With PBEsol, with HSE06's band energies, we obtain for wurtzite BeO (carriers: electrons) a share of electron resistivity from LA and TA phonon scattering (nearest 5%) of 50 % and a m*_DOS (electrons, HSE06 bands) of 0.59 mₑ.
With PBEsol, with HSE06's band energies, we obtain for beta-Ga2Se3 a share of electron resistivity from LA and TA phonon scattering (nearest 5%) of 0.00 %, a τm (electrons) of 51 fs, an electron mobility along the highest-mobility axis (full matrix elements) of 530 cm² V⁻¹ s⁻¹, an n-type Seebeck coefficient magnitude predicted by that model for 10¹⁸ carriers/cm³ of 250 μV K⁻¹, a m*_DOS (electrons, HSE06 bands) of 0.18 mₑ and an acoustic-phonon contribution to the hole resistivity, to the nearest 5% of 5 %.
Calculations on tungstenite (WS2) (P63/mmc, hexagonal) with PBEsol, with HSE06's band energies yield a share of electron resistivity from LA and TA phonon scattering (nearest 5%) of 25 %, a τm (electrons) of 73 fs, an electron mobility along the highest-mobility axis (full matrix elements) of 240 cm² V⁻¹ s⁻¹, an n-type Seebeck coefficient magnitude predicted by that model for 10¹⁸ carriers/cm³ of 490 μV K⁻¹, a m*_DOS (electrons, HSE06 bands) of 1.73 mₑ and a basal-plane electron mobility of 230 cm² V⁻¹ s⁻¹.
Calculations on chalcopyrite ZnGeP2 (I-42d, tetragonal) with PBEsol, with HSE06's band energies yield a share of electron resistivity from LA and TA phonon scattering (nearest 5%) of 10 %, a τm (electrons) of 84 fs, an electron mobility along the highest-mobility axis (full matrix elements) of 490 cm² V⁻¹ s⁻¹, an n-type Seebeck coefficient magnitude predicted by that model for 10¹⁸ carriers/cm³ of 420 μV K⁻¹, a m*_DOS (electrons, HSE06 bands) of 0.99 mₑ and a μn in the basal plane of a hexagonal, trigonal or tetragonal structure of 340 cm² V⁻¹ s⁻¹.